* monoclinic BaAg₂HfSe₂S₂ (C2): PBEsol (remark: doubtful) average electronic part of the relative permittivity 7.790, isotropically averaged refractive index n(λ → ∞) 2.791
* Hf3Zr (Pmm2): PET-OMAD-S (machine-learned potential) lowest zone-center optical phonon frequency (negative if imaginary) 64.73 1/cm
* tetragonal MoZn₂Al (P4/mmm), strained +3% in shear between [100] and [001]: HSE06 lowest zone-center optical phonon frequency (negative if imaginary) 168.4 1/cm
* CdHgS2 (Pmc21): PET-OMAD-S (machine-learned potential) enthalpy of formation -0.41 eV/atom
* rhombohedral Hf₂NbMo₃ (R3̄m): LDA density of states within about 0.2 eV of the Fermi energy 0.578 states/eV per atom
* orthorhombic Al₃PSb₂ (Pmm2): CAM-B3LYP computed lowest direct bandgap 3.737 eV
* Nb2Fe3Sn2 (R3m), on the lattice of Nb2Ru3Sn2: MACE-MPA-0 (machine-learned potential) (remark: without LO-TO splitting) highest Γ-point phonon frequency 176 1/cm
* SiBr2Cl (C2/m), at 1.5 GPa: rVV10 computed bandgap energy 3.80 eV
* Cd4SnS5 (I4/mmm), at 1 GPa: rev-vdW-DF2 density of states within about 0.2 eV of the Fermi energy 0.114 states/eV per atom
* triclinic C₂INO (P1̄): r2SCAN+D3(BJ)-ATM effective mass of electrons 4.78 m0
* InGaO₃ II, -0.8% isotropic strain within the (112̄0) plane: PBEsol (remark: without LO-TO splitting) highest Γ-point phonon frequency 662 1/cm
* Au2CuZn4 (R-3m): MS-B86bl density of states within about 0.2 eV of the Fermi energy 0.272 states/eV per atom
* RaGaO6I (P312): PBEsol c13 50.65 GPa, c33 122.1 GPa, c44 35.70 GPa, νH 0.309, isotropic aggregate VP 4.842 km/s, aggregate shear-wave velocity VS 2.543 km/s
* monoclinic Fe₂Pt₃Co (C2/m): EAM (force field) atomic volume 12.8 Å3/atom
* rhombohedral Mg₂CdTeO₆ (R3): PBEsol+D3 atomic volume 11.3 Å3/atom
* tetragonal MgCdZn₂O₄ (P4̄2m): PBEsol bulk modulus B0 127 GPa